orthorhombic ScOCl [Pmmn], freestanding sheet, 3-layer / rVV10 / electron affinity: 4.20 eV
(11-20) trigonal BiCdKCl6 surface [P312], film thickness 6.9 Å / HSE12s / electron affinity: 3.44 eV